First-principles data

According to DFT (LDA), ordered Sr0.25Ca0.75 (Pm-3m, cubic) has a polycrystalline transverse sound velocity of 1.897 km/s and an elastic-constant Debye temperature TD of 185.9 K.
At the DFT-PBE level, the (11-20) surface of HfMoN2 (P-6m2) (3.6 Å film) shows a specific surface energy of 1.40 J m⁻².